Computed values

Calculations on a near-interfacial Ge_i defect in a heterostructure of HfO2/SiO2 on Si0.75Ge0.25(001) epitaxially strained to Si (0.9 Å into the Si0.75Ge0.25 from interface 4, the lower (001) face of Si0.75Ge0.25 against SiO2, bonded to 3 O at charge +2, bonded to 2 Si at charge -1) with r²SCAN (remark: one site in one model; one charge is only metastable; its depth differs with its charge; the same calculation in HSE06 missed its lab check) yield a transition level above valence band of Si0.75Ge0.25 (+2/+1) of -0.39 eV and a transition level above valence band of Si0.75Ge0.25 (+2/0) of -0.59 eV. With r2SCAN on HSE06 geometries, we obtain for vanadium incorporated on the zirconium sublattice in monoclinic zirconia (charge +2, spin 1/2, about C1 symmetry, nucleus: O with 3 Zr at 2.05 to 2.16 Å, 2.61 Å from the atom with the most spin) (remark: a lower, rearranged state exists) a quadrupole coupling eQVzz/h of ¹⁷O of -1.15 MHz and a net spin on the atom (in its Voronoi cell) of 0.102 electrons. With r²SCAN, we obtain for the H-doped Σ9 (221)[1-10] symmetric tilt grain boundary in fcc Ir (interstitial, 4.51 solute atoms per nm²) a shortest H-Ir distance of 1.73 Å, a Bader charge of the H solute of -0.06 e and an expansion normal to the boundary, relative to the clean one of 0.10 Å. Calculations on Be on Si's site next to P on Si's site in 4H-SiC in P63mc (4H polytype, charge 0, spin 1/2, on the hexagonal site of Si and the quasi-cubic site of Si, about C1 symmetry, nucleus: Si with 4 C at 1.86 to 1.90 Å, 1.86 Å from the atom with the most spin, the highest in isotropic coupling's size of 3 such) with HSE06 (remark: the isotropic part lacks core polarization) yield an isotropic ²⁹Si hyperfine coupling a of 28.6 MHz and an axial ²⁹Si hyperfine coupling b (A∥ = a + 2b) of -1.05 MHz. With r2SCAN+rVV10//rev-vdW-DF2, we obtain for the reaction Al(acac)Cl2* → Al(acac)Cl* + Cl* on Al-terminated Ni2Al3(10-11) (acac: acetylacetonate) (remark: the same calculation in rev-vdW-DF2 missed its lab check) an activation barrier from the adsorbed reactant of 0.15 eV and an energy of the transition state relative to the gas-phase reactant of -2.91 eV. Calculations on Re on Al's site in alpha-Al2O3 in R-3c (charge -1, spin 1/2, about C1 symmetry, nucleus: Re with 6 O at 2.08 to 2.13 Å, part of the defect and with the most spin) with PBEsol on HSE06 geometries yield a net spin on the atom (in its Voronoi cell) of 0.741 electrons. With PBEsol at r2SCAN's lattice, we obtain for B on Al's site next to a vacancy of N in wurtzite AlN in P63mc (charge +3, Cs symmetry) a mean distance from B to 3 N neighbours (for the defect's B) of 1.523 Å. With HSE06 ΔSCF on r2SCAN+rVV10 geometries, we obtain for a C atom (in C5H13AlO; bonded to 3 H and Al; one of 2 alike) of reacted AlMe2(OiPr) (turned into C5H14AlO2 (with OH from the slab, on Si)) on (100) surface of Si0.5Ge0.5 with each dimer capped by OH at silicon and H at germanium, the groups alternating sides along the row (coverage 0.82 per nm²) (remark: not checked against measurements; one random arrangement of the alloy; other products may be lower) a core-level C 1s binding-energy shift (relative to C bonded to 3 H and Al in gaseous AlMe2(OiPr)) of -1.77 eV. Calculations on an O atom (bonded to 3 In; 2.53 Å from the defect) at an O vacancy holding two H (charge 0; as two H on metals; the missing O was bonded to 3 In and 1 Ga; nearest metals In at 2.1 Å, Ga at 2.2 Å, In at 2.3 Å, In at 2.4 Å and In at 3.3 Å) in amorphous indium gallium oxide with an atomic In:Ga ratio of 3:1 with r²SCAN (remark: not checked against measurements; a learned potential made the glass; with the core hole its sign may differ) yield an initial-state O 1s binding-energy shift (relative to its element's mean in the defect-free film) of -0.51 eV and an initial-state O 1s binding-energy shift (relative to the same atom without the defect) of -0.06 eV. With r2SCAN with HSE06 band edges + a polaron self-interaction correction, we obtain for the La_C defect in silicon carbodiimide nitride in Aea2, no. 41 (remark: such peaks were too low in GaN; this method missed its lab check on levels) an emission peak if radiative (electron capture at charge 0) of 2.06 eV. With HSE06, we obtain for the W_Ga defect in indium gallium zinc oxide in R3m, no. 160 (with the pure elements as reservoirs) (remark: a hybrid suits this metal reservoir poorly; not checked against measurements) a formation energy with Fermi level at valence band top (charge +1) of -0.06 eV. With harmonic transition-state theory on r2SCAN+rVV10//rev-vdW-DF2, we obtain for the reaction Rh(EtCp)(cod)* → Rh(cyclo[CCH2CH2CHCHCH2CH2CH])(EtCp)* + H* on Rh(100) (cod: 1,5-cyclooctadiene) (remark: the same calculation in rev-vdW-DF2 missed its lab check on barriers; an adsorbate's ring lies on the surface, and has nearly left its metal; the path may rise further; only an estimate, as no saddle converged; further bonds break past the saddle) a log10 of the backward rate constant in s⁻¹ (300 °C, per site at unit coverages) of -11.8. Calculations on potassium diffusing by the vacancy mechanism in dimolybdenum carbide in Pbcn, no. 60 (on Mo's site, paired with a vacancy of Mo, axes a < c < b) with PBEsol on r2SCAN geometries (remark: not checked against measurements; activation energies built on it missed their lab check) yield a migration barrier (along [20-1]) of 4.75 eV, a upper bound on the migration barrier (in all three dimensions) of 4.85 eV and a top of the highest hop in which the guest moves (above the lowest guest-vacancy pair) of 3.83 eV. Calculations on one CO molecule on free-standing graphene with a hexagonal pore made by removing one C6 ring (dissociated and chemisorbed) with r2SCAN+rVV10 (remark: one such state, which may not be the lowest; the spin state depends on the k-mesh) yield a net spin moment of 2 μB, a size of the largest atomic moment that opposes the main one (in its PAW sphere) of 0.53 μB and a size of the largest atomic moment (in its PAW sphere) of 0.79 μB. With r²SCAN, we obtain for Hf on Si's site next to interstitial O in alpha-quartz SiO2 in P3221 (in its lowest form at each charge) (remark: not checked against measurements) a transition level above valence band (0/-1) of 2.53 eV, a pressure coefficient of the transition level's height above the valence band (0/-1) of 20 meV/GPa and a pressure coefficient of the transition level's depth below the conduction band (0/-1) of 73 meV/GPa. Calculations on the Pd_i defect in ordered AlSb0.125As0.875 in F-43m, no. 216 (an ordered alloy, in the growth that favours it most, with chemical potentials relative to the elements of -1.31 eV for Pd) with r2SCAN with HSE06 band edges (remark: a lower state may be missing; not checked against measurements) yield a formation energy with Fermi level at valence band top (charge +1) of 1.80 eV, a formation energy with Fermi level at valence band top (charge 0) of 2.10 eV and a formation energy with Fermi level in mid gap of 2.10 eV.